DFT results

I4/mcm Ta2B(101) on P63/m Si3N4(10-10) by r2SCAN+rVV10 -> shortest distance across 2.00 Å, interface dipole -1.11 eV
Pd13Te3(100)/As2Se3(010) by r2SCAN+rVV10 -> shortest distance across 2.35 Å, interface dipole 0.03 eV
Ra(100)/triclinic HfZrO4(001) [baddeleyite (001)] by r2SCAN+rVV10 -> shortest distance across 2.65 Å, interface dipole -1.14 eV
Fd-3m ZrW2(111) on Fm-3m ZrO2(111) by r2SCAN+rVV10 -> shortest distance across 2.06 Å, interface dipole 1.09 eV
R32 Ni3Se2(01-12) on I-42d CdGeAs2(101) by r2SCAN+rVV10 -> shortest distance across 2.28 Å, interface dipole 0.31 eV
ThRh3(100)/MgB4(101) by r2SCAN+rVV10 -> shortest distance across 2.04 Å, interface dipole 1.87 eV
PdCoO2(0001)/CaO(100) by r2SCAN+rVV10 -> shortest distance across 2.22 Å, interface dipole 2.61 eV
Im-3m W(100) on P-421m AgYTe2(001) by r2SCAN+rVV10 -> shortest distance across 2.78 Å, interface dipole 0.16 eV
Sc2C(01-11)/BaS3(100) by r2SCAN+rVV10 -> shortest distance across 1.79 Å, interface dipole -1.42 eV
TaC(100)/TlF(001) by r2SCAN+rVV10 -> shortest distance across 2.09 Å, interface dipole 0.54 eV
Cmcm HfSi2(010) on R3m GeTe(11-20) by r2SCAN+rVV10 -> shortest distance across 2.43 Å, interface dipole -0.23 eV
Cr2AlC(0001)/LiB3O5(100) by r2SCAN+rVV10 -> shortest distance across 1.97 Å, interface dipole 1.45 eV